| formula | symmetry | case | method | remark | surface formation energy [J/m2] |
|---|---|---|---|---|---|
| Cu2ThAs2 | P-3m1, trigonal | (01-12) slab | DFT (r2SCAN) | - | 0.67 |
| Nb2BaO3 | Cmcm, orthorhombic | (010) slab | DFT (r2SCAN) | - | 0.46 |
| Zn2Cu3RhCa6As6 | P-62m, hexagonal | (11-23) slab | DFT (r2SCAN) | - | 0.95 |
| AlCuPt4 | Cmmm, orthorhombic | (010) slab | DFT (r2SCAN) | - | 1.69 |
| Be3AsN | Pm-3m, cubic | (210) slab | DFT (r2SCAN) | perhaps lowered by a distortion | 0.02 |
| NbTa3La2Cs2O14 | Cmm2, orthorhombic | (001) slab | DFT (r2SCAN) | may be polar | 1.52 |
| NbCu2Au15In2 | C2/m | (011) surface | DFT (r2SCAN) | - | 0.92 |
| AlMg2LiO4 | Cmmm, orthorhombic | (100) slab | DFT (r2SCAN) | - | 1.12 |
| Fr2Mo2O7 | P-1 | (010) surface | DFT (r2SCAN) | - | 0.18 |
| rhenium mononitride | Pm-3m, cubic | (310) slab | DFT (r2SCAN) | - | 2.05 |
| Ga8Cu3Ir3 | Pm-3m, cubic | (221) slab | DFT (r2SCAN) | perhaps lowered by a distortion | 0.84 |
| GaHf4Ge | I422, tetragonal | (110) slab | DFT (r2SCAN) | - | 2.43 |
| Cu9Nb8O24 | C2/m | (110) surface | DFT (r2SCAN) | - | 0.62 |
| Al3RuSc2 | P63/mmc, hexagonal | (11-20) slab | DFT (r2SCAN) | - | 1.64 |
| magnesium orthovanadate | Cmce, orthorhombic | (130) slab | r²SCAN+rVV10 | - | 1.14 |
| zinc peroxide | Pnnm, orthorhombic | (010) slab | DFT (r2SCAN) | - | 0.85 |